r²SCAN predicts that HfZr3Ti4Pd4 (I4mm) has a formation energy per atom of -0.47 eV per atom.

r2SCAN+rVV10 predicts that RhCo3Pt (R3m) has a density of states N(E) averaged over approximately EF ± 0.2 eV of 0.856 states/eV per atom, a DOS spin polarization near EF of -55.51 % and a max. atomic spin moment ms of 2.121 Bohr magnetons.

r²SCAN gives a Te substitutional on Se (site 1 of 2) in a sheet of In2SSe2 (substituted fraction x = 1/8) a valence band maximum below the vacuum level of 6.07 eV.

r²SCAN gives Ti3Cu2O (P4132) a density of states N(E) averaged over approximately EF ± 0.4 eV of 0.908 states/eV per atom.

GGA-PBEsol predicts that B substituting for N (next to 6 Nb) in ZrNb3N4 (P-6m2) (1 in 16) has a density of states N(E) averaged over approximately EF ± 0.4 eV of 0.331 states/eV per atom.

PBEsol+DMFT predicts that Ti4CoAl3 (Cm) has a largest persistent d-electron local moment in the paramagnet of 0.241 Bohr magnetons, a largest instantaneous d-shell moment m_inst of 1.674 Bohr magnetons and an effective mass enhancement of 1.266.

HSE gives Cl substituting for F in RaMoF6 (R-3m) (1 in 18) (remark: doubtful: the cells may differ in a second way, such as a distortion that only some of them made, so their differences needn't come from the stated change) a computed largest gap near EF of 2.106 eV and a computed energy gap between occupied and unoccupied states of 2.106 eV.

GGA-PBEsol gives the neutral Si self-interstitial in Mg2IrSi2 (P4/mbm) (periodic cell with 40 atoms) a density of states N(E) averaged over approximately EF ± 0.4 eV of 0.193 states/eV per atom.

GGA-PBEsol gives a (10-10)-oriented surface of Hf3PtCu2Zn3 (P-62m) (film thickness 11.8 Å) a density of states N(E) averaged over approximately EF ± 0.2 eV of 0.903 states/eV per atom.

GGA-PBEsol gives Ru3Ir2NiAl2 (P4/mmm) (remark: without LO-TO splitting) a highest Γ-point phonon frequency of 356 cm^-1.

r²SCAN gives the (100) surface of beta-RbCrCl3 (C2/m) (6.0 Å film) (remark: not the ground state) a max. atomic spin moment ms of 3.603 Bohr magnetons.

r²SCAN predicts that a (10-11)-oriented film of Co2PtNi2 (thickness: approx. 9 Å, indexing: ordered cell, substitution: Fe for outermost Co) has a vacuum work function of 4.62 eV.

r²SCAN predicts that a neutral N vacancy defect (site 3 of 3) in Hf3CN2 (P4/mmm) (periodic cell with 48 atoms) has a density of states N(E) averaged over approximately EF ± 0.4 eV of 0.231 states/eV per atom.

AM05 gives Sr2Hg3Al (P-6m2) a density of states N(E) averaged over approximately EF ± 0.4 eV of 0.497 states/eV per atom.

evGW@r2SCAN gives Y2ScAlO6 (C2/m) a computed largest gap near EF of 6.634 eV and a computed energy gap between occupied and unoccupied states of 6.634 eV.

r²SCAN predicts that the (010) surface of GdRu2B2 (Fddd) (8.9 Å film) has a computed energy band gap of 0.00 eV.

r²SCAN gives a (11-20)-oriented surface of MgZn2N2 (P-3m1) (film thickness 8.3 Å) a nearest-neighbor distance averaged over all atoms of 2.042 angstrom, a z_max − z_min of the slab's atomic positions of 6.643 angstrom and a shortest interatomic distance d_min of 1.953 angstrom.

r²SCAN predicts that RbBiF6 (R-3) has a formation energy per atom of -2.40 eV per atom.

r²SCAN gives La3Al4GaSnO14 (C2) a formation energy per atom of -3.22 eV per atom.

HSE predicts that a Sb substitutional on Hf in cubic HfV2O7 (Pa-3) (substituted fraction x = 1/4) (remark: doubtful: a hybrid seldom loses a moment, so this one has probably kept a false state from its start) has a computed largest gap near EF of 3.673 eV, a computed energy gap between occupied and unoccupied states of 0.000 eV, a total spin magnetic moment of the cell of 0.000 Bohr magnetons and a max. atomic spin moment ms of 0.000 Bohr magnetons.

SOGGA predicts that La2NiGa6 (Fm-3m) (remark: doubtful: it includes the strain energy of another functional's geometry) has a formation energy per atom of -0.62 eV per atom.

HISS predicts that a two-dimensional structure of InGeS3 (C2/m) (number of layers: 2) has a computed minimum direct energy gap of 2.167 eV.

GGA-PBEsol predicts that AgCu9 (Cmmm) has an average volume per atom of 11.9 Å³ per atom.

r²SCAN gives Rh substituting for In in L12 Pt3In (Pm-3m) (1 in 8) (remark: doubtful) a ΔE_sub of 2.31 eV.